Crystal	Symmetry	Case	Functional	Remark	Result
methyl-terminated amorphous SiO2 with residual OH (2.8 Si-CH3 and 1.4 OH per nm²), a model of SiOCH	-	reaction O-H* + SiMe2Cl2 → O-SiMe2Cl* + HCl (SiMe2Cl2 = dichlorodimethylsilane), simulation cell cross-section 1.45 nm²	rev-vdW-DF2//r2SCAN+rVV10	r2SCAN+rVV10 missed its lab check on barriers; one patch of a glass that a learned potential made; the slab may have a lower form	activation energy from the adsorbed state 1.10 eV; E_TS relative to the separated reactants 0.54 eV
surface reaction cyclo[CH2CH2CH2CH2CHCH](ads) → cyclo[CH2CH2CH2CHCHCH](ads) + H(ads) on Ir(211)	-	-	rev-vdW-DF2	not checked against measurements	reaction energy relative to isolated adsorbed species, without coadsorbate interactions -0.95 eV
surface-bound Al(N(CH3)2)3 on CoAl (110), Al/Co-terminated	-	-	r2SCAN+rVV10//rev-vdW-DF2	the same calculation in rev-vdW-DF2 missed its lab check; the slab's lower magnetic state isn't used	ΔE_ads (negative for stable adsorption) -2.65 eV; ΔE_f [Al(s), CH4(g), NH3(g), H2(g) reference] 3.07 eV
near-interface Al_In plus H in an a-HfO2/a-In2O3 stack	-	0.3 Å from interface 1 on the amorphous In2O3 side	HSE06	one site in one model; not checked against measurements	E_b(H) at E_F = E_V of a-In2O3 (vs. free H atom, E_b > 0 means bound) 5.44 eV; energy required to remove the H atom to a free atom, with the Fermi level at midgap of amorphous In2O3 4.42 eV; energy required to remove the H atom to a free atom, with the Fermi level at the CBM of amorphous In2O3 3.40 eV
InGaZnO4	P2/m	substitutional Hf on the In site next to substitutional Mg on the Zn site, Ga and Zn ordered in rows, charge +1, on the In site with 6 O at 2.17 to 2.23 Å, atom: Mg with 5 O at 1.96 to 2.14 Å, part of the defect	r2SCAN ΔSCF	such values missed their lab check, which had only other elements; the frozen core may make Mg's shifts 10 to 20% too large	Mg 2p core-level binding energy shift relative to substitutional Mg on the Zn site in charge state 0 0.38 eV; Mg 2p initial-state CLS vs. Mg_Zn (q = 0) 0.38 eV; final-state relaxation contribution to the Mg 2p BE shift (reference: Mg on the Zn sublattice at charge 0) 0.00 eV
Y,Ga-codoped t-Hf0.5Zr0.5O2 (P42/nmc) with 6.25% Y and 6.25% Ga on the cation sublattice and 3.12% of O sites vacant for charge compensation	-	σ = 0, single SQS configuration, Hf14Zr14Y2Ga2O62	LDA	the same calculation in r2SCAN+rVV10 missed its lab check	ΔE vs. Pca2_1 -38.0 meV per formula unit
bare IrO2(110)	-	etch step CH3F(g) → CH3 (on 1 O) + F (on 1 Ir) (CH3F breaking its C-F bond), 1.20 nm² cell	r2SCAN+rVV10	a structure isn't fully relaxed	transition-state Bader charge of the reacting Ir atom 1.87 e; transition-state Bader charge of the reacting O atom -0.84 e; transition-state Bader charge of the reacting C atom 0.13 e; transition-state Bader charge of the reacting F atom -0.60 e
Ru	Fm-3m	in tension along [100], other stresses relaxed	r²SCAN	not checked against measurements; in r2SCAN an instability sets in before the peak	nominal tensile strain at the stress maximum 22.5 %
SiO2 (amorphous, Si:OH = 6:1, model formula Si36O75H6)	-	reaction Si-O + NH3 → Si-NH2 + H-O of one molecule with one Si-O bond, single typical site: bond length 1.61 Å, Si under attack with 4 O neighbors, departing O with 2 Si neighbors and a bond angle of 156°	transition-state theory on r2SCAN+rVV10	not checked against measurements; the glass is a bond-switching model; no tunnelling or back reaction	decadic logarithm of the kinetic prefactor in s⁻¹ with the zero-point vibrational term at 900 °C 11.6
clean Si(111)-(2×2) with adatoms	-	reaction SiH3CH3(g) → SiH2CH3* + H* (dissociative adsorption; SiH2CH3 goes to the Si rest atom and H to the Si adatom) at an adatom and the nearest rest atom (bare Si and bare Si), periodic surface cell, 1.54 nm²	transition-state theory on RPBE//r2SCAN+rVV10	r2SCAN+rVV10 missed its lab check on barriers	log10(rate/s⁻¹) per free site from the gas at 1 Torr, 400 °C -4.6; log10(rate/s⁻¹) per free site from the gas at 1 Torr, 600 °C -2.9; log10(rate/s⁻¹) per free site from the gas at 1 Torr, 800 °C -1.9; log10(rate/s⁻¹) per free site from the gas at 1 Torr, 1000 °C -1.1
substitutional Cu on the Ru site in amorphous Ru50Zr50	-	mean of the per-site values	PBEsol on r2SCAN geometries	the same calculation in r2SCAN missed its lab check; a learned potential made the glass; sites were chosen for an easy hop of the host's atom	vacancy-mechanism activation energy referenced to Ru self-diffusion, ΔE_m − E_b with E_b positive for attraction 0.07 eV
gas-phase dissociative electron attachment e⁻ + SiMe3(vinyl) → SiMe3⁻ + C2H3	-	-	r2SCAN-D4//ωB97X-D3(BJ)	not checked against measurements	0 K thermochemical threshold energy 3.27 eV
aqueous conversion of [Sn(H2PO4)(H2O)4]⁺ (roughly square pyramidal, singlet, ligand bound by 1 phosphoryl O, protonated at phosphoryl O ×2) to [Sn(H2PO4)(H2O)2]⁺ (trigonal pyramidal, singlet, ligand bound by 1 phosphoryl O, protonated at phosphoryl O ×2)	-	balanced by liquid water; ligand, in any protonation state: phosphate	r2SCAN-D4/SMD//B3LYP-D4 with no outer waters	not checked against measurements	ΔG⦵ at 25 °C 16.0 kJ/mol
gas-phase dissociative ionization e⁻ + SnMe2(OH) → SnMe(OH) + CH3⁺ + 2 e⁻	-	-	PBE0-D3(BJ)//ωB97X-D3(BJ)	not checked against measurements	0 K thermochemical threshold energy 11.29 eV
Lu5Ni2In4	Pbam	r2SCAN-relaxed structure, c < a < b	r²SCAN	-	ρ₀λ product along a (constant mean free path approximation) 25.2 ×10⁻¹⁶ Ω m²; ρλ along the b axis at constant λ 44.8 ×10⁻¹⁶ Ω m²; resistivity–mean free path product for transport along c, constant-λ approximation 12.2 ×10⁻¹⁶ Ω m²; ρ×λ figure of merit (constant mean free path, from the isotropic average of the conductivity tensor) 20.8 ×10⁻¹⁶ Ω m²
loss of H⁻ from HNiPr2 on gas-phase electron attachment to leave neutral (CH3)2CHNHC(CH3)2	-	parent molecule: diisopropylamine	ωB97M-V//ωB97X-D3(BJ)	not checked against measurements	0 K thermochemical threshold energy 3.01 eV
substitutional Cl at the Mo site 5.0 Å below the Si-terminated (112) surface of tetragonal MoSi2	-	Cl displaced from the lattice site after relaxation	rev-vdW-DF2	-	height of Cl relative to the top atomic plane of the clean surface -4.66 Å; off-centre displacement of the chlorine atom 0.86 Å; nearest-neighbor Cl–Si distance 2.13 Å; Bader charge on Cl -0.99 e; maximum relaxation distance of any host atom 0.34 Å
gaseous Ga(Me-amd)	-	name: (N,N'-dimethylacetamidinato)gallium	ωB97X-D3(BJ)	-	min. Ga-N distance (centre to ligand) 2.120 Å; longest center-to-ligand Ga–N distance 2.129 Å; angle between two Ga–N bonds 62 °
B1-phase Al0.83Sc0.17N with Y occupying 4.17% of cation sites	-	σ = 0, single SQS configuration, Al38Sc8Y2N48	r2SCAN+rVV10	-	average effective coordination number of Al 5.9; mean bond length of aluminum atoms 2.059 Å; average effective coordination number of Sc 5.9; mean bond length of scandium atoms 2.147 Å; average effective coordination number of Y 5.9; mean bond length of yttrium atoms 2.209 Å
short-circuited CoAl/PbTiO3/CoAl (001) heterostructure with Co-terminated CoAl and with PbTiO3 in the tetragonal P4mm phase	-	17 cation planes thick, ending in PbO, CsCl-type CoAl strained to fit the film, abrupt single-domain model, at the interface that the polarization points toward	r2SCAN+rVV10	not checked against measurements	interlayer spacing between the last cation layer of the film and the first electrode layer 2.20 Å; out-of-plane buckling of the electrode's atomic layer adjacent to the film 0.33 Å; Q_Bader/A of the electrode's nearer half -0.21 e/nm²; mean Bader charge q_Bader of the film's outermost O -1.19 e; furthest extent of the film's oxygen beyond its last cation layer towards the electrode -0.08 Å
B- and P-doped silica glass with B:P:Si = 3:2:14 (simulated as Si28B6P4O75)	-	reaction Si-O + H2 → Si-H + H-O of one molecule with one Si-O bond, attack on the Si of one SiO4 unit, at a 1.62 Å bond selected for a low-lying product, leaving O attached to 1 B and 1 Si at an angle of 121°	PBE0-D3(BJ) on r2SCAN+rVV10 geometries	barely checked against measurements; the glass is a bond-switching model; other bonds change too; probably about 0.2 eV too low, to judge by coupled cluster on molecules	activation energy relative to the molecule's lowest-energy state next to the bond 2.21 eV
am-Ga2O3	-	Ga atom (bonded to 6 O at 1.88 to 2.04 Å), pristine structure from quench run 4	LAK on r2SCAN geometries	such values missed their lab check; a learned potential made the glass	⁷¹Ga C_Q -13.2 MHz
zinc blende ZnO doped with 8.33% Be on the cation sites	-	σ = 0, single SQS configuration, Zn44Be4O48	HSE06 on r2SCAN+rVV10 geometries	this method missed its lab check	calculated E_gap (counting any defect levels) 2.70 eV
bare W(110) surface	-	reaction Hf(NEtMe)4 → C12H31HfN4* + H* (by C-H scission; Hf(NEtMe)4 = tetrakis(ethylmethylamido)hafnium), simulation cell cross-section 1.13 nm²	r2SCAN+rVV10	not checked against measurements	ΔE_r for forming the adsorbed products from the non-interacting reactants -4.76 eV